First-principles data

Ta3WS6 [R3]; DFT (PBEsol); average volume per atom 17 Å^3/atom
Ru2PtPdNi4 [Pmm2]; PET-OMAD-S (machine-learned potential); average volume per atom 12 Å^3/atom